DFT results

Ga2Al2GeO8 (space group C2/m, No. 12), 6 GPa
functional: PW91
calculated direct gap Eg,dir: 3.436 eV

In5P2Sb3 (space group R3m)
functional: PET-MAD-S 1.6+D3(BJ) (machine-learned potential)
lowest zone-centre optic mode frequency (negative when imaginary): 26.87 cm⁻¹

GaAl5N3P3 (space group P3m1)
functional: DFT (r2SCAN)
bulk modulus B0: 122 GPa

TiMoGe2Si2 (space group F222, No. 22)
functional: DFT (PBE)
density of states N(E) averaged over approximately EF ± 0.2 eV: 0.473 states/eV per atom